Calculated properties

monoclinic Al₇BN₈ (space group Cm, no. 8), (010) facet, N termination above Al₄N₂ and, on the other side, Al₃BN₄ termination above N by DFT (r2SCAN) => mean surface energy 2.16 J/m², filled surface states above valence top 0.24 eV, empty surface states below conduction bottom 0.75 eV, mean tensile surface stress averaged over directions -0.7 N/m